Ni9As (#2); GGA-PBE; volume 11.2 A^3/atom
Ni(OH)3 (#146), compare: mixture; RPBE; E_g (RPBE) 0.28 eV
MgCuBe (P4122); r²SCAN; E_f -0.10 eV/atom
ordered MnBr0.5Cl1.5 (#4); r²SCAN+U; calculated minimum direct band gap 3.91 eV